the gas-phase dissociative electron attachment e⁻ + InMe(acac) → In(acac) + CH3⁻, acac: acetylacetonato by ωB97M-V//ωB97X-D3(BJ) (remark: not checked against measurements) -> 0 K thermochemical threshold energy 0.70 eV
electron ionization of gaseous CF3CH2I with neutral loss of CF3 to leave CH2I⁺ and 2 free electrons, parent molecule: 1,1,1-trifluoro-2-iodoethane by B2GP-PLYP-D3(BJ)//ωB97X-D3(BJ) (remark: this method's mean absolute error is over its lab check's limit) -> 0 K thermochemical threshold energy 12.32 eV
the gas-phase dissociative electron attachment e⁻ + Ir(PF3)4 → Ir(PF3)3 + PF3⁻ by PBE0-D3(BJ)//ωB97X-D3(BJ) (remark: not checked against measurements) -> 0 K thermochemical threshold energy 2.09 eV
the gas-phase dissociative ionization e⁻ + GaH2(OEt) → GaH(OEt)⁺ + H + 2 e⁻ by CCSD(T)//ωB97X-D3(BJ) (remark: not checked against measurements) -> 0 K thermochemical threshold energy 10.31 eV
electron ionization of gaseous MoCl2(NH2) with neutral loss of MoCl2 to leave NH2⁺ and 2 free electrons by ωB97M-V//ωB97X-D3(BJ) (remark: not checked against measurements) -> 0 K thermochemical threshold energy 14.74 eV
the gas-phase ion-pair formation e⁻ + BF3(thf) → BF3⁻ + THF⁺ + e⁻, thf: tetrahydrofuran by PBE0-D3(BJ)//ωB97X-D3(BJ) (remark: not checked against measurements) -> 0 K thermochemical threshold energy 10.17 eV
gas-phase ion-pair formation e⁻ + TiF2(NMe2) → TiF(NMe2)⁺ + F⁻ + e⁻ by CCSD(T)//ωB97X-D3(BJ) (remark: not checked against measurements) -> 0 K thermochemical threshold energy 9.89 eV
dissociative electron ionization of gaseous (CF3CO)2O to CF3CO2⁺ (as an ion–neutral complex), CF3CO and 2 electrons, parent molecule: trifluoroacetic anhydride by r2SCAN-D4//ωB97X-D3(BJ) -> 0 K thermochemical threshold energy 11.26 eV
ion-pair dissociation of gaseous LiF into Li⁺ and F⁻ by electron impact by ωB97M-V//ωB97X-D3(BJ) (remark: not checked against measurements) -> 0 K thermochemical threshold energy 7.90 eV
gas-phase dissociative ionization e⁻ + ZnEt(nPr) → ZnEt⁺ + nPr + 2 e⁻ by r2SCAN-D4//ωB97X-D3(BJ) (remark: not checked against measurements) -> 0 K thermochemical threshold energy 9.70 eV
electron ionization of gaseous W(CO)5(PH3) with neutral loss of W(CO)4(PH3) to leave CO⁺ and 2 free electrons by B2GP-PLYP-D3(BJ)//ωB97X-D3(BJ) (remark: not checked against measurements) -> 0 K thermochemical threshold energy 16.10 eV
the gas-phase dissociative ionization e⁻ + Cu(CO) → Cu⁺ + CO + 2 e⁻ by B2GP-PLYP-D3(BJ)//ωB97X-D3(BJ) (remark: not checked against measurements) -> 0 K thermochemical threshold energy 8.28 eV
ion-pair dissociation of gaseous BrCl into Br⁺ and Cl⁻ by electron impact by r2SCAN-D4//ωB97X-D3(BJ) (remark: not checked against measurements) -> 0 K thermochemical threshold energy 10.48 eV
the gas-phase dissociative ionization e⁻ + RhOBr → RhBr⁺ + O + 2 e⁻ by ωB97M-V//ωB97X-D3(BJ) (remark: not checked against measurements; unsure, as CCSD(T) disagrees) -> 0 K thermochemical threshold energy 12.26 eV
the gas-phase dissociative electron attachment e⁻ + ZrCp2Me → ZrCpMe⁻ + Cp by B2GP-PLYP-D3(BJ)//ωB97X-D3(BJ) (remark: not checked against measurements; a ground state's spin is unsure) -> 0 K thermochemical threshold energy 4.48 eV
gas-phase dissociative ionization e⁻ + Ru(allyl)Cl(CO)2 → Ru(allyl)(CO)2 + Cl⁺ + 2 e⁻ by r2SCAN-D4//ωB97X-D3(BJ) (remark: not checked against measurements) -> 0 K thermochemical threshold energy 16.23 eV
ion-pair process e⁻ + MoCl(CO) → [MoCl]⁻ + [CO]⁺ + e⁻ (gas phase) by B2GP-PLYP-D3(BJ)//ωB97X-D3(BJ) (remark: not checked against measurements; a ground state's spin is unsure) -> 0 K thermochemical threshold energy 14.43 eV
H⁺ fragment ion production via e⁻ + CHBrI → CBrI + H⁺ + 2e⁻ in the gas phase by B2GP-PLYP-D3(BJ)//ωB97X-D3(BJ) (remark: not checked against measurements) -> 0 K thermochemical threshold energy 17.38 eV
the gas-phase dissociative electron attachment e⁻ + BFI2 → BFI⁻ + I by ωB97M-V//ωB97X-D3(BJ) (remark: not checked against measurements) -> 0 K thermochemical threshold energy 1.27 eV
the gas-phase ion-pair formation e⁻ + ScCl3 → ScCl2⁺ + Cl⁻ + e⁻ by B2GP-PLYP-D3(BJ)//ωB97X-D3(BJ) (remark: not checked against measurements) -> 0 K thermochemical threshold energy 8.81 eV
gas-phase dissociative electron attachment e⁻ + InEtCl2 → InCl2 + C2H5⁻ by ωB97M-V//ωB97X-D3(BJ) (remark: not checked against measurements) -> 0 K thermochemical threshold energy 2.75 eV
the gas-phase ion-pair formation e⁻ + SiBr(OMe)3 → Si(OMe)3⁺ + Br⁻ + e⁻ by r2SCAN-D4//ωB97X-D3(BJ) (remark: not checked against measurements) -> 0 K thermochemical threshold energy 7.21 eV
electron ionization of gaseous WCl2(NH2) with neutral loss of WCl2 to leave NH2⁺ and 2 free electrons by r2SCAN-D4//ωB97X-D3(BJ) (remark: not checked against measurements; a ground state's spin is unsure) -> 0 K thermochemical threshold energy 15.29 eV
e + ScF3 → F + ScF2+ + 2e (dissociative ionization, gas phase) by B2GP-PLYP-D3(BJ)//ωB97X-D3(BJ) (remark: not checked against measurements) -> 0 K thermochemical threshold energy 13.84 eV
gas-phase dissociative ionization e⁻ + BMe2(OtBu) → BMe(OtBu) + CH3⁺ + 2 e⁻ by PBE0-D3(BJ)//ωB97X-D3(BJ) (remark: not checked against measurements) -> 0 K thermochemical threshold energy 14.09 eV
electron ionization of gaseous SnF(OH)3 with neutral loss of SnF(OH)2 to leave OH⁺ and 2 free electrons by PBE0-D3(BJ)//ωB97X-D3(BJ) (remark: not checked against measurements) -> 0 K thermochemical threshold energy 16.49 eV
gas-phase ion-pair formation e⁻ + AlPhCl → AlPh⁺ + Cl⁻ + e⁻ by B2GP-PLYP-D3(BJ)//ωB97X-D3(BJ) (remark: not checked against measurements) -> 0 K thermochemical threshold energy 7.58 eV
gas-phase dissociative electron attachment e⁻ + Si(OMe)2(OiPr) → Si(OMe)(OiPr) + OCH3⁻ by ωB97M-V//ωB97X-D3(BJ) (remark: not checked against measurements) -> 0 K thermochemical threshold energy 1.15 eV
gas-phase dissociative ionization e⁻ + BCl(NEt2) → BCl⁺ + NEt2 + 2 e⁻ by ωB97M-V//ωB97X-D3(BJ) (remark: not checked against measurements) -> 0 K thermochemical threshold energy 13.46 eV
O⁻ formation from gaseous WOCl by electron-induced ion-pair dissociation, leaving WCl⁺ by CCSD(T)//ωB97X-D3(BJ) (remark: not checked against measurements; some of this molecule's thresholds have a large triples correction) -> 0 K thermochemical threshold energy 14.14 eV
the gas-phase dissociative electron attachment e⁻ + CoF3 → CoF2 + F⁻ by CCSD(T)//ωB97X-D3(BJ) (remark: not checked against measurements) -> 0 K thermochemical threshold energy -0.22 eV
gas-phase ion-pair formation e⁻ + MoCpCl(CO)3 → MoCpCl(CO)2⁻ + CO⁺ + e⁻ by ωB97M-V//ωB97X-D3(BJ) (remark: not checked against measurements) -> 0 K thermochemical threshold energy 13.25 eV